Simulation summary

Compound & Space group & System & Functional & Remark & Result \\
\hline
Al$_{4}$N$_{3}$P & Pm, monoclinic & +3% (001) biaxial strain & HSE06 & - & lowest optical phonon at the zone centre (negative if imaginary) 175.0 cm⁻¹ \\
AlPt$_{7}$ & Fm-3m, cubic & - & PBEsol & - & lowest optical phonon at the zone centre (negative if imaginary) 49.29 cm⁻¹; electron-phonon coupling constant λ 0.416; electrons' mean free path at 300 K 5.090 nm \\
SrCdO2 & R-3m & - & PBEsol & - & lowest optical phonon at the zone centre (negative if imaginary) 96.74 cm⁻¹; mean electronic relative permittivity 4.897; long-wavelength refractive index (mean over directions) 2.213; birefringence (extraordinary less ordinary index) -0.080 \\
VAg$_{3}$Te$_{4}$ & P-43m, cubic & under biaxial strain of +2% in the (110) plane, other dimensions fixed & HISS & - & lowest optical phonon at the zone centre (negative if imaginary) 35.87 cm⁻¹ \\
AlZnAuTi & Pmmm, orthorhombic & in the TiAuZnGa lattice & r2SCAN & - & lowest optical phonon at the zone centre (negative if imaginary) 94.63 cm⁻¹ \\
FrCsAgGaCl6 & F-43m & - & PBEsol+SOC & - & lowest optical phonon at the zone centre (negative if imaginary) 46.93 cm⁻¹ \\
Mg$_{2}$Ti$_{3}$ & R-3m, rhombohedral & under biaxial strain of -2.4% in the (0001) plane, other dimensions fixed & MACE-MPA-0 (machine-learned potential) & - & lowest optical phonon at the zone centre (negative if imaginary) 132.2 cm⁻¹ \\
Al$_{2}$Cu$_{2}$Ti & I4/mmm, tetragonal & - & HSE06 & - & lowest optical phonon at the zone centre (negative if imaginary) 120.4 cm⁻¹ \\
B20 NiSi & - & uniaxial [001] strain of +2.4% & vdW-DF2 & - & lowest optical phonon at the zone centre (negative if imaginary) 64.86 cm⁻¹ \\
IrLiRb$_{2}$Cl$_{6}$ & I4/m, tetragonal & - & HSE12s & doubtful & lowest optical phonon at the zone centre (negative if imaginary) 19.46 cm⁻¹ \\
W2Pt3 & I4/mmm & on the lattice of Cr2Pt3 & PBEsol & - & lowest optical phonon at the zone centre (negative if imaginary) 93.17 cm⁻¹ \\
ordered In$_{0.8}$Al$_{0.2}$N & Imm2, orthorhombic & - & GFN1-xTB (tight binding) & - & lowest optical phonon at the zone centre (negative if imaginary) 60.62 cm⁻¹ \\
SnTe$_{3}$ & P4/mmm, tetragonal & - & PBEsol & doubtful & lowest optical phonon at the zone centre (negative if imaginary) 38.88 cm⁻¹ \\
Ga$_{2}$AgS$_{3}$I & Cm, monoclinic & - & MACE-MPA-0+D3(BJ) (machine-learned potential) & - & lowest optical phonon at the zone centre (negative if imaginary) 29.92 cm⁻¹ \\
Zn$_{2}$PdBaGe & Imm2, orthorhombic & at 2 gigapascals & PBEsol & - & lowest optical phonon at the zone centre (negative if imaginary) -38.47 cm⁻¹ \\
NbBTe & R-3m & - & rVV10 & - & lowest optical phonon at the zone centre (negative if imaginary) 74.79 cm⁻¹ \\
PtMgSrGe$_{2}$ & I-4m2, tetragonal & +0.75% (001) biaxial strain & HSE12 & - & lowest optical phonon at the zone centre (negative if imaginary) 72.78 cm⁻¹ \\
Cs2MgPbTe4 & I-42m & - & PET-OMat-S (machine-learned potential) & - & lowest optical phonon at the zone centre (negative if imaginary) 33.20 cm⁻¹ \\
Mg$_{2}$GeO$_{4}$ & Fd-3m, cubic & uniaxial [001] strain of +3% & PET-OMAD-S (machine-learned potential) & - & lowest optical phonon at the zone centre (negative if imaginary) 178.0 cm⁻¹ \\
SiO$_{2}$ & P6$_{3}$22, hexagonal & uniaxial [0001] strain of +1.6% & HSE06 & - & lowest optical phonon at the zone centre (negative if imaginary) 32.84 cm⁻¹ \\
Ir$_{5}$V$_{3}$ & Amm2, orthorhombic & - & r2SCAN & - & lowest optical phonon at the zone centre (negative if imaginary) 93.81 cm⁻¹ \\
AgCu$_{3}$Cl$_{4}$ & I-42m, tetragonal & +1.6% (001) biaxial strain & r2SCAN & - & lowest optical phonon at the zone centre (negative if imaginary) 17.10 cm⁻¹ \\
PbSe & P3m1, trigonal & - & r²SCAN+rVV10 & - & lowest optical phonon at the zone centre (negative if imaginary) 119.9 cm⁻¹ \\
ZnAuNd$_{2}$Si$_{2}$ & P-6m2, hexagonal & - & SevenNet-0 (machine-learned potential) & - & lowest optical phonon at the zone centre (negative if imaginary) 54.34 cm⁻¹ \\
Li5Ni & P-62m & on the lattice of Li5Pd & PBEsol & - & lowest optical phonon at the zone centre (negative if imaginary) 115.7 cm⁻¹ \\
CrV$_{2}$Nb$_{3}$ & Cmmm, orthorhombic & +1.2% (001) biaxial strain & PET-MAD-S 1.6 (machine-learned potential) & - & lowest optical phonon at the zone centre (negative if imaginary) 120.9 cm⁻¹ \\
2H-NbSe2 & P63/mmc & +1.5% biaxial strain in the (0001) plane & r²SCAN+D3(BJ) & - & lowest optical phonon at the zone centre (negative if imaginary) 18.68 cm⁻¹ \\
hexagonal FeTe & P63/mmc & - & CHGNet 0.3.0 (machine-learned potential) & - & lowest optical phonon at the zone centre (negative if imaginary) -89.89 cm⁻¹ \\
IrBa$_{2}$O$_{4}$ & I4/mmm, tetragonal & uniaxial [110] strain of -1.5%, laterally clamped & MACE-MPA-0 (machine-learned potential) & - & lowest optical phonon at the zone centre (negative if imaginary) 81.78 cm⁻¹ \\
Mg3ZnS4 & R-3m & on the lattice of Mg3ZnSe4 & PET-MAD-S 1.6 (machine-learned potential) & - & lowest optical phonon at the zone centre (negative if imaginary) -67.32 cm⁻¹ \\
Al$_{3}$AsSb$_{2}$ & I-4m2, tetragonal & uniaxial [001] strain of -1.5% & r2SCAN & - & lowest optical phonon at the zone centre (negative if imaginary) 66.79 cm⁻¹; mean lattice thermal conductivity at 300 K 41.73 W/(m K); lattice thermal conductivity across the c axis at 300 K 46.27 W/(m K); mean lattice thermal conductivity at 300 K with a single isotope of each element 42.96 W/(m K) \\
ordered Hf$_{0.5}$Zr$_{0.5}$O$_{2}$ & I-4m2, tetragonal & at 5 gigapascals & r2SCAN & - & lowest optical phonon at the zone centre (negative if imaginary) 130.2 cm⁻¹; mean lattice thermal conductivity at 300 K 13.34 W/(m K); lattice thermal conductivity across the c axis at 300 K 16.75 W/(m K); lattice thermal conductivity along the c axis at 300 K 6.505 W/(m K); mean lattice thermal conductivity at 300 K with a single isotope of each element 13.41 W/(m K) \\